DFT (r2SCAN) run on TiSnSi2O8 (P3m1) (remark: doubtful: the cell and its end members may not have kept one structure) finished: formation energy referenced to the P3m1 phases of TiSi3O8 and TiSn3O8 = -5.775 meV/atom